In experiments on CaTiO3 (Pnma), the formation enthalpy is -1660.6 kJ/mol (298 K). When cubic CaTiO3 is calculated with DFT (PBEsol), the formation energy is -3.20 eV/atom.
When hexagonal Al2SbI (P-6m2) is calculated with rev-vdW-DF2, the formation energy is 0.06 eV/atom.
We ran DFT (r2SCAN) on cubic Hf3P4 (I-43d) and found that its formation energy is -1.11 eV/atom.
When tetragonal Cd4GeSiO8 (I-4) is calculated with DFT (PBE), the formation energy is -1.57 eV/atom.
We ran r²SCAN+rVV10 on trigonal WV3S4Te4 (P3m1) (remark: doubtful: it includes the strain energy of another functional's geometry) and found that its formation energy is -0.61 eV/atom.
We ran DFT (PBEsol) on orthorhombic RuCoNiSi6 (Imm2) and found that its formation energy is -0.48 eV/atom.
When cubic ZrGe (Fm-3m) is calculated with SCAN, the formation energy is -0.86 eV/atom.
We ran DFT (PBE) on BAlN2 (P-6m2) and found that its formation energy is -0.43 eV/atom.